DFT results

F5FrNiOTi [Imma] by r²SCAN+U => abs(CQ) for O 0.106 MHz, frequency of the uppermost O NQR line 0.032 MHz
BiSbSe4Tl2 [Imma] by r²SCAN+rVV10 => real part of the dielectric function at 633 nm 29, imaginary permittivity ε″ at 633 nm 23
CdLi6Tl5 [Immm] by r2SCAN => real part of the dielectric function at 633 nm -25, imaginary permittivity ε″ at 633 nm 7.5
AsCaCrO5 [C2/c] by r²SCAN+U => spacing between the uppermost valence band and the next one of like spin 0.00 eV
CuGe2PdY [I-4m2] by r2SCAN (remark: metallic, and in good metals electrons carry most of the heat) => Pugh's ductility index (B/G) 2.42, speed of longitudinal sound waves 4.88 km/s, transverse wave speed cT 2.52 km/s, average acoustic velocity 2.82 km/s, θ_Debye 324 K, κL,min 0.82 W m-1 K-1
C4Fe2Na6O16S [Fddd] by r²SCAN+U => nearest-neighbour bond length d(C–O) 1.28 angstrom, nearest-neighbour bond length d(S–O) 1.49 angstrom, nearest-neighbour bond length d(Fe–O) 2.09 angstrom, nearest-neighbour bond length d(Na–O) 2.36 angstrom
DyPtGe2 [Immm] by r2SCAN => K0 125 GPa
dipotassium heptafluoroniobate [P2_1/c] by r2SCAN => K0 28 GPa
chlorothiodithiazyl chloride [P2_1] by r²SCAN+rVV10 => average Bader volume per N atom 16.2 Å³, average Bader volume per S atom 17.4 Å³, average Bader volume per Cl atom 29.9 Å³
SbOF [P21/c] by r²SCAN+rVV10 => nearest-neighbour bond length d(Sb–O) 2.01 angstrom, nearest-neighbour bond length d(Sb–F) 2.14 angstrom
Sn2SbTe4 [Cmmm] by r²SCAN+rVV10 => nearest-neighbour bond length d(Sn–Te) 3.03 angstrom, nearest-neighbour bond length d(Sb–Te) 3.09 angstrom
AgGa6Zn8 [R-3] by r2SCAN => unscreened free-carrier plasma energy ħω_p 6.14 eV, minimum unscreened plasma energy over polarizations 6.08 eV, position of the lowest plasmon resonance 12.83 eV, plasmonic FOM (−Re ε/Im ε) at 633 nm 1.4, total solar absorptance of an opaque surface 15 %, daylight transmittance of a 10 nm film 10 %